fluorite-type PtSn2, antimony dopant on a tin site, 1 in 16 by DFT-HSE06 => substitutional energy 0.43 eV